compound; symmetry; case; functional; remark; result
Cs2MnCl6; Fm-3m, #225; (110) surface, film 3.6 angstroms in thickness; PBEsol+SOC; -; "maximum local spin moment 2.873 μB; maximum absolute m_orb over all atomic sites 0.002 μB"
CsKMnCl4Br2; I-4m2; -; r²SCAN; -; maximum local spin moment 3.122 μB
MgV4S8; F-43m, #216; (001) surface, film 4.9 angstroms in thickness; PBEsol+SOC; -; "maximum local spin moment 1.411 μB; maximum absolute m_orb over all atomic sites 0.013 μB"
V2AgO6; P-1; (100) surface, 10.4 Å film; PBEsol; -; maximum local spin moment 0.393 μB
LaCoNiP2; I-4m2, #119; (100) surface, film 5.7 angstroms in thickness; BEEF-vdW; doubtful; maximum local spin moment 0.000 μB
NpB6; P4/mmm; -; PBEsol+SOC; -; "maximum local spin moment 3.357 μB; maximum absolute m_orb over all atomic sites 2.842 μB"
W3ReS4Se4; Pmm2, #25; -; HISS; -; maximum local spin moment 0.625 μB
CrSeI; Pmmn, #59; 2D sheet, 2-layer; r²SCAN; -; maximum local spin moment 3.155 μB